First-principles data

## tetragonal La4Ni3Sb8 (I-42m)
r2SCAN+rVV10 results
imaginary part of the dielectric constant due to interband transitions at 0.5 eV: 96
imaginary part of the dielectric constant due to interband transitions at 0.75 eV: 42
imaginary part of the dielectric constant due to interband transitions at 1 eV: 29
imaginary part of the dielectric constant due to interband transitions at 1.25 eV: 15
imaginary part of the dielectric constant due to interband transitions at 1.5 eV: 12
imaginary part of the dielectric constant due to interband transitions at 2 eV: 10

## orthorhombic Ni3Pt (Imm2)
r²SCAN results
imaginary part of the dielectric constant due to interband transitions at 3 eV: 12
imaginary part of the dielectric constant due to interband transitions at 5 eV: 5.4

## LaPd2Au (Pmma)
r²SCAN results
imaginary part of the dielectric constant due to interband transitions at 0.5 eV: 63
imaginary part of the dielectric constant due to interband transitions at 0.75 eV: 43
imaginary part of the dielectric constant due to interband transitions at 1 eV: 32
imaginary part of the dielectric constant due to interband transitions at 1.25 eV: 27
imaginary part of the dielectric constant due to interband transitions at 1.5 eV: 23
imaginary part of the dielectric constant due to interband transitions at 2 eV: 18

## Ni4ZnGa3 (P4/mmm)
r²SCAN results
imaginary part of the dielectric constant due to interband transitions at 3 eV: 6.5
imaginary part of the dielectric constant due to interband transitions at 5 eV: 7.4

## orthorhombic Al2Ga3La2 (Cmcm)
r²SCAN results
imaginary part of the dielectric constant due to interband transitions at 0.5 eV: 69
imaginary part of the dielectric constant due to interband transitions at 0.75 eV: 49
imaginary part of the dielectric constant due to interband transitions at 1 eV: 36
imaginary part of the dielectric constant due to interband transitions at 1.25 eV: 32
imaginary part of the dielectric constant due to interband transitions at 1.5 eV: 29
imaginary part of the dielectric constant due to interband transitions at 2 eV: 25

## monoclinic Ag2Ba3Ge2 (C2/m)
r²SCAN results
imaginary part of the dielectric constant due to interband transitions at 3 eV: 8.6
imaginary part of the dielectric constant due to interband transitions at 5 eV: 5.3

## Cs3Pb2Cl9 (P-3m1)
r2SCAN+rVV10 results
imaginary part of the dielectric constant due to interband transitions at 3 eV: 0.60
imaginary part of the dielectric constant due to interband transitions at 5 eV: 0.73

## Ca10Pt7Ge3 (P63/mcm)
r²SCAN results
imaginary part of the dielectric constant due to interband transitions at 3 eV: 7.5
imaginary part of the dielectric constant due to interband transitions at 5 eV: 5.5

## trigonal Co2La6Pd (P-31m)
r2SCAN+rVV10 results
imaginary part of the dielectric constant due to interband transitions at 3 eV: 13
imaginary part of the dielectric constant due to interband transitions at 5 eV: 4.0

## tetragonal AuIr2Y3 (P4/mmm)
r²SCAN results
imaginary part of the dielectric constant due to interband transitions at 3 eV: 9.1
imaginary part of the dielectric constant due to interband transitions at 5 eV: 10

## orthorhombic ordered RhGe0.5Si0.5 (Pmn21)
r²SCAN results
imaginary part of the dielectric constant due to interband transitions at 3 eV: 17
imaginary part of the dielectric constant due to interband transitions at 5 eV: 12

## hexagonal Ge2In3La3Pt (P-62m)
r²SCAN results
imaginary part of the dielectric constant due to interband transitions at 3 eV: 18
imaginary part of the dielectric constant due to interband transitions at 5 eV: 7.6

## monoclinic Ag2As2Pd3 (C2/m)
r²SCAN results
imaginary part of the dielectric constant due to interband transitions at 3 eV: 10
imaginary part of the dielectric constant due to interband transitions at 5 eV: 7.1

## orthorhombic AlMg6Y (Amm2)
r²SCAN results
imaginary part of the dielectric constant due to interband transitions at 0.5 eV: 101
imaginary part of the dielectric constant due to interband transitions at 0.75 eV: 76
imaginary part of the dielectric constant due to interband transitions at 1 eV: 46
imaginary part of the dielectric constant due to interband transitions at 1.25 eV: 42
imaginary part of the dielectric constant due to interband transitions at 1.5 eV: 35
imaginary part of the dielectric constant due to interband transitions at 2 eV: 17

## CuAu (Imma)
r²SCAN results
imaginary part of the dielectric constant due to interband transitions at 0.5 eV: 107
imaginary part of the dielectric constant due to interband transitions at 0.75 eV: 33
imaginary part of the dielectric constant due to interband transitions at 1 eV: 11
imaginary part of the dielectric constant due to interband transitions at 1.25 eV: 4.2
imaginary part of the dielectric constant due to interband transitions at 1.5 eV: 2.5
imaginary part of the dielectric constant due to interband transitions at 2 eV: 7.4

## Zr3Cu4Ge4 (Immm)
r²SCAN results
imaginary part of the dielectric constant due to interband transitions at 3 eV: 18
imaginary part of the dielectric constant due to interband transitions at 5 eV: 12

## Ni5GaS (P4/mmm)
r²SCAN results
imaginary part of the dielectric constant due to interband transitions at 3 eV: 8.0
imaginary part of the dielectric constant due to interband transitions at 5 eV: 7.2

## tetragonal As2Cu4Mg (P42/mnm)
r²SCAN results
imaginary part of the dielectric constant due to interband transitions at 0.5 eV: 19
imaginary part of the dielectric constant due to interband transitions at 0.75 eV: 12
imaginary part of the dielectric constant due to interband transitions at 1 eV: 12
imaginary part of the dielectric constant due to interband transitions at 1.25 eV: 13
imaginary part of the dielectric constant due to interband transitions at 1.5 eV: 14
imaginary part of the dielectric constant due to interband transitions at 2 eV: 21

## tetragonal Ni2PdZn4 (I4/mmm)
r²SCAN results
imaginary part of the dielectric constant due to interband transitions at 0.5 eV: 124
imaginary part of the dielectric constant due to interband transitions at 0.75 eV: 59
imaginary part of the dielectric constant due to interband transitions at 1 eV: 35
imaginary part of the dielectric constant due to interband transitions at 1.25 eV: 27
imaginary part of the dielectric constant due to interband transitions at 1.5 eV: 20
imaginary part of the dielectric constant due to interband transitions at 2 eV: 13

## tetragonal Ge2La2Mg (P4/mbm)
r²SCAN results
imaginary part of the dielectric constant due to interband transitions at 3 eV: 15
imaginary part of the dielectric constant due to interband transitions at 5 eV: 8.7

## tetragonal Cu3La2P4Pd (P-4m2)
r²SCAN results
imaginary part of the dielectric constant due to interband transitions at 3 eV: 14
imaginary part of the dielectric constant due to interband transitions at 5 eV: 8.9

## orthorhombic BaLaPtTe3 (Cmcm)
r2SCAN+rVV10 results
imaginary part of the dielectric constant due to interband transitions at 3 eV: 9.6
imaginary part of the dielectric constant due to interband transitions at 5 eV: 7.7

## In6GaSn2 (C2/m)
r²SCAN results
imaginary part of the dielectric constant due to interband transitions at 0.5 eV: 195
imaginary part of the dielectric constant due to interband transitions at 0.75 eV: 119
imaginary part of the dielectric constant due to interband transitions at 1 eV: 83
imaginary part of the dielectric constant due to interband transitions at 1.25 eV: 59
imaginary part of the dielectric constant due to interband transitions at 1.5 eV: 41
imaginary part of the dielectric constant due to interband transitions at 2 eV: 20

## monoclinic Cu5Ni (C2/m)
r²SCAN results
imaginary part of the dielectric constant due to interband transitions at 0.5 eV: 23
imaginary part of the dielectric constant due to interband transitions at 0.75 eV: 19
imaginary part of the dielectric constant due to interband transitions at 1 eV: 22
imaginary part of the dielectric constant due to interband transitions at 1.25 eV: 25
imaginary part of the dielectric constant due to interband transitions at 1.5 eV: 23
imaginary part of the dielectric constant due to interband transitions at 2 eV: 15

## rock-salt AgF (Fm-3m)
r²SCAN results
imaginary part of the dielectric constant due to interband transitions at 3 eV: 1.7
imaginary part of the dielectric constant due to interband transitions at 5 eV: 1.8

## orthorhombic B2Ir2Y (Fddd)
r²SCAN results
imaginary part of the dielectric constant due to interband transitions at 0.5 eV: 40
imaginary part of the dielectric constant due to interband transitions at 0.75 eV: 22
imaginary part of the dielectric constant due to interband transitions at 1 eV: 16
imaginary part of the dielectric constant due to interband transitions at 1.25 eV: 12
imaginary part of the dielectric constant due to interband transitions at 1.5 eV: 9.1
imaginary part of the dielectric constant due to interband transitions at 2 eV: 9.6

## YNiCu3 (Cmcm)
r²SCAN results
imaginary part of the dielectric constant due to interband transitions at 0.5 eV: 87
imaginary part of the dielectric constant due to interband transitions at 0.75 eV: 43
imaginary part of the dielectric constant due to interband transitions at 1 eV: 31
imaginary part of the dielectric constant due to interband transitions at 1.25 eV: 25
imaginary part of the dielectric constant due to interband transitions at 1.5 eV: 20
imaginary part of the dielectric constant due to interband transitions at 2 eV: 16

## rhombohedral HfN4Sc4 (R-3m)
r²SCAN results
imaginary part of the dielectric constant due to interband transitions at 3 eV: 2.2
imaginary part of the dielectric constant due to interband transitions at 5 eV: 6.4

## orthorhombic Mo6NbTa2W3 (Immm)
r²SCAN results
imaginary part of the dielectric constant due to interband transitions at 0.5 eV: 37
imaginary part of the dielectric constant due to interband transitions at 0.75 eV: 34
imaginary part of the dielectric constant due to interband transitions at 1 eV: 35
imaginary part of the dielectric constant due to interband transitions at 1.25 eV: 35
imaginary part of the dielectric constant due to interband transitions at 1.5 eV: 34
imaginary part of the dielectric constant due to interband transitions at 2 eV: 21

## hexagonal AlCaPd2 (P63/mmc)
r²SCAN results
imaginary part of the dielectric constant due to interband transitions at 0.5 eV: 85
imaginary part of the dielectric constant due to interband transitions at 0.75 eV: 27
imaginary part of the dielectric constant due to interband transitions at 1 eV: 9.3
imaginary part of the dielectric constant due to interband transitions at 1.25 eV: 4.6
imaginary part of the dielectric constant due to interband transitions at 1.5 eV: 3.4
imaginary part of the dielectric constant due to interband transitions at 2 eV: 3.8

## monoclinic NP2Ru2Sr2 (C2/m)
r²SCAN results
imaginary part of the dielectric constant due to interband transitions at 0.5 eV: 30
imaginary part of the dielectric constant due to interband transitions at 0.75 eV: 25
imaginary part of the dielectric constant due to interband transitions at 1 eV: 21
imaginary part of the dielectric constant due to interband transitions at 1.25 eV: 19
imaginary part of the dielectric constant due to interband transitions at 1.5 eV: 16
imaginary part of the dielectric constant due to interband transitions at 2 eV: 13

## Sc3Cu2Ga2 (Immm)
r²SCAN results
imaginary part of the dielectric constant due to interband transitions at 0.5 eV: 43
imaginary part of the dielectric constant due to interband transitions at 0.75 eV: 35
imaginary part of the dielectric constant due to interband transitions at 1 eV: 34
imaginary part of the dielectric constant due to interband transitions at 1.25 eV: 35
imaginary part of the dielectric constant due to interband transitions at 1.5 eV: 23
imaginary part of the dielectric constant due to interband transitions at 2 eV: 13